Simulation summary

r²SCAN run on Y3NiGa10 (Pmmm) finished: mean Bader charge (Y) = 1.64 e, mean Bader charge (Ni) = -0.61 e, mean Bader charge (Ga) = -0.43 e
r²SCAN run on CoNiIrGa (F-43m) finished: mean Bader charge (Co) = 0.23 e, mean Bader charge (Ni) = 0.20 e, mean Bader charge (Ir) = -1.03 e, mean Bader charge (Ga) = 0.60 e
r²SCAN run on alpha-Ta₃P finished: mean Bader charge (Ta) = 0.60 e, mean Bader charge (P) = -1.79 e
r2SCAN+rVV10 run on orthorhombic Rb₂GeAs₂ (Ibam, orthorhombic) finished: mean Bader charge (Rb) = 0.76 e, mean Bader charge (Ge) = 0.42 e, mean Bader charge (As) = -0.97 e
r²SCAN run on Sc5Hf2Zr5 (P-1) finished: mean Bader charge (Sc) = 1.10 e, mean Bader charge (Hf) = -1.49 e, mean Bader charge (Zr) = -0.51 e
r²SCAN run on tetragonal In₅Mg₃Ba₂ (P4̄m2, tetragonal) finished: mean Bader charge (Ba) = 1.23 e, mean Bader charge (Mg) = 1.31 e, mean Bader charge (In) = -1.28 e
r2SCAN+rVV10 run on Cs3KNa2I6 (C2/m) finished: mean Bader charge (Cs) = 0.80 e, mean Bader charge (K) = 0.82 e, mean Bader charge (Na) = 0.88 e, mean Bader charge (I) = -0.83 e
r2SCAN+rVV10 run on monoclinic C₁₂H₁₆N₃O₂ (C2/c, monoclinic) finished: mean Bader charge (C) = 0.21 e, mean Bader charge (H) = 0.05 e, mean Bader charge (O) = -0.55 e, mean Bader charge (N) = -0.76 e
r²SCAN run on cubic GaZrRu₂ (Fm3̄m, cubic) finished: mean Bader charge (Ru) = -0.91 e, mean Bader charge (Zr) = 1.56 e, mean Bader charge (Ga) = 0.25 e
r²SCAN run on hexagonal Al₃Pt₂PdZr₃ (P6̄2m, hexagonal) finished: mean Bader charge (Zr) = 1.71 e, mean Bader charge (Pd) = -3.16 e, mean Bader charge (Pt) = -3.01 e, mean Bader charge (Al) = 1.35 e
r²SCAN run on tetragonal VLi₂NaS₄ (I4̄2m, tetragonal) finished: mean Bader charge (Na) = 0.87 e, mean Bader charge (Li) = 0.89 e, mean Bader charge (V) = 1.66 e, mean Bader charge (S) = -1.08 e
r²SCAN run on orthorhombic GaAg₃Mg₂ (Cmmm, orthorhombic) finished: mean Bader charge (Mg) = 1.57 e, mean Bader charge (Ag) = -0.99 e, mean Bader charge (Ga) = -0.15 e
r²SCAN run on tetragonal Ga₃Ag₄Sr₂Ge (P4̄m2, tetragonal) finished: mean Bader charge (Sr) = 1.42 e, mean Bader charge (Ag) = -0.59 e, mean Bader charge (Ga) = -0.04 e, mean Bader charge (Ge) = -0.36 e
r2SCAN+rVV10 run on monoclinic Ca₅GeSe₆ (C2/m, monoclinic) finished: mean Bader charge (Ca) = 1.49 e, mean Bader charge (Ge) = 0.80 e, mean Bader charge (Se) = -1.38 e
r²SCAN run on tetragonal Ca₂H₄F₁₃As (P4₃22, tetragonal) finished: mean Bader charge (Ca) = 1.74 e, mean Bader charge (As) = 3.30 e, mean Bader charge (H) = 0.75 e, mean Bader charge (F) = -0.75 e
r2SCAN+rVV10 run on monoclinic Np₂MnCs₂S₆ (C2/m, monoclinic) finished: mean Bader charge (Cs) = 0.82 e, mean Bader charge (Mn) = 1.30 e, mean Bader charge (Np) = 2.05 e, mean Bader charge (S) = -1.17 e
r²SCAN run on InSiP3 (Pnma) finished: mean Bader charge (In) = 1.08 e, mean Bader charge (Si) = 2.06 e, mean Bader charge (P) = -1.04 e
r2SCAN+rVV10 run on monoclinic C₁₅H₁₀KNO₅ (P2₁, monoclinic) finished: mean Bader charge (K) = 0.89 e, mean Bader charge (C) = 0.35 e, mean Bader charge (O) = -1.25 e, mean Bader charge (N) = -1.24 e, mean Bader charge (H) = 0.13 e
r²SCAN run on RhSi (Pnma) finished: mean Bader charge (Rh) = -0.80 e, mean Bader charge (Si) = 0.80 e
r2SCAN+rVV10 run on tetragonal TiLi₂K₂Se₄ (I4̄2m, tetragonal) finished: mean Bader charge (K) = 0.83 e, mean Bader charge (Li) = 0.89 e, mean Bader charge (Ti) = 1.68 e, mean Bader charge (Se) = -1.28 e
r²SCAN run on tetragonal BeMgS₂ (P4̄m2, tetragonal) finished: mean Bader charge (Mg) = 1.67 e, mean Bader charge (Be) = 1.68 e, mean Bader charge (S) = -1.67 e
r²SCAN run on orthorhombic CuSr₂Si (Amm2, orthorhombic) finished: mean Bader charge (Sr) = 1.26 e, mean Bader charge (Cu) = -1.07 e, mean Bader charge (Si) = -1.44 e
r²SCAN run on orthorhombic La₂Ge₉ (Pmmn, orthorhombic) finished: mean Bader charge (La) = 1.47 e, mean Bader charge (Ge) = -0.33 e
r²SCAN run on orthorhombic Nb₂Bi₂PbO₉ (Cmc2₁, orthorhombic) finished: mean Bader charge (Pb) = 1.45 e, mean Bader charge (Bi) = 1.98 e, mean Bader charge (Nb) = 2.85 e, mean Bader charge (O) = -1.24 e